Formula, Symmetry, Method, Remark, Enthalpy of formation [eV per atom]
PdCu4As, F-43m, DFT (PBEsol), -, 0.06
GaAlS3, #9, r2SCAN+D3(BJ)-ATM, -, -1.09
SnZn4Te5, #156, DFT (PBEsol), -, -0.29
ordered Cd0.75Zn0.25S0.5Se0.5, #160, PET-OMat-S (machine-learned potential), -, -0.65
NbPd4, #87, DFT (r2SCAN), -, -0.37
PbGaAlSe4, P4/nbm, hybrid DFT (HSE06), -, -0.80
AuNiSb, #216, DFT (r2SCAN), -, -0.07
Cu2AgNi3O6, C2/m, DFT (r2SCAN), doubtful, -0.82
Sr4PbS5, #139, DFT (PBEsol), -, -1.89
VPdGeSi, #31, DFT (PBEsol), -, -0.32
HfTiMo2Si4, Pm, r2SCAN+rVV10, doubtful: it includes the strain energy of another functional's geometry, -0.52
Li5NCl2, #71, DFT (r2SCAN), -, -1.29
TaRuCu4, F-43m, AM05, doubtful: it includes the strain energy of another functional's geometry, -0.02
WIrO4, #65, TPSS, doubtful: it includes the strain energy of another functional's geometry, -1.31
LaYIr2B2N2, #99, rev-vdW-DF2, doubtful: it includes the strain energy of another functional's geometry, -1.20
GaAlAs2, Pmm2, DFT (r2SCAN), -, -0.54
Sc6In2O, #225, DFT (r2SCAN), -, -1.05
Sc2InSe, #160, DFT (LDA), -, -1.05
AgZn2AlS4, #121, DFT (r2SCAN), -, -0.95
CuPd2Al4, #65, DFT (PBEsol), -, -0.58
PbCd2Te3, #31, DFT (LDA), doubtful: it includes the strain energy of another functional's geometry, -0.24
Ag4Cu4Bi3Sb, P-43m, DFT (r2SCAN), -, 0.12
TiVMoIr, F-43m, DFT (r2SCAN), -, -0.59
Ti2TaMo3, #99, DFT (r2SCAN), -, -0.10
Ge4Sn2SeTe5, P3m1, DFT (PBEsol), -, -0.18
In3SbS3, #8, AM05, -, -0.36
ZrTaTi2, #225, DFT (PBEsol), -, 0.11
ordered Hf0.5Zr0.5STe, #156, rVV10, -, -1.23
CaTlInBr4, #8, optPBE-vdW, -, -1.61
ordered In0.4Al0.6As0.4Sb0.6, #160, hybrid DFT (HSE06), -, -0.31
CsAgCaH4, #107, PBEsol+D3(BJ), -, 0.01
ordered NaAlS1.5Te0.5, #5, vdW-DF3-opt2, -, -1.16